Computed values

Hf₂CS MAX phase was studied in MACE-MPA-0 (machine-learned potential), where its volume equals 14.9 Å³ per atom.

Within DFT-PBE, Ga₅BAs₆ in No. 8 is found to have a computed band gap of 0.33 eV.